Formula  System  Functional  Remark  Result
Pca21-phase Hf₀.₅Zr₀.₅O₂ doped with 6.25% Al and 6.25% Y (cation-site basis) and containing 3.12% compensating O vacancies (O-site basis)  stress-free, one quasi-random Hf14Zr14Al2Y2O62 cell, uniform polarization reversal through the tetragonal structure  r2SCAN+rVV10  not checked against measurements; the tetragonal structure is distorted; the reversed state isn't stable  kinetic barrier to reach the tetragonal polymorph 9.4 meV per formula unit
gas-phase conversion of (C5H5)Ni(allyl) to (C5H5)NiH by Si₂H₆ with release of CH₂CHCH₂SiH₂SiH₃  -  ωB97X-D3(BJ)  -  Ni-H distance (new bond, first product) 1.54 Å; Mayer bond order of the new Ni-H bond in the first product 0.97; charge on Ni in the first product from Hirshfeld population analysis 0.21 e; Si-C bond length in the second product (bond formed by the reaction) 1.89 Å; Mayer bond index for the Si-C bond formed in the second product 1.04; Hirshfeld charge q(Si) at the reaction site of product 2 0.23 e